crystal; functional; remark; thermochemical threshold energy at 0 K [eV]
gas-phase dissociative ionization e⁻ + SiCl3(NHtBu) → SiCl3 + NHtBu⁺ (rearranged) + 2 e⁻; ωB97M-V//ωB97X-D3(BJ); not checked against measurements; 9.47
gas-phase dipolar dissociation e⁻ + ReS → Re⁺ + S⁻ + e⁻; B2GP-PLYP-D3(BJ)//ωB97X-D3(BJ); "not checked against measurements; a ground state's spin is unsure"; 9.60